Crystal; Symmetry; System; Theory; Electronic density of states near the Fermi level (within about 0.4 eV) [states/eV per atom]
TiIrO₄; Cmmm; -; BLYP; 0.385
Pd2AgSn2; P3m1; neutral Sn-on-Pd antisite (next to 3 Ag, 3 Pd and 5 Sn), 30-atom cell; rev-vdW-DF2; 0.326
CoPt₂Si₆; Immm; -; r²SCAN; 0.156
Hf₃Zr; Pmm2; niobium-on-zirconium substitution, 25% Nb; GGA-PBE; 1.003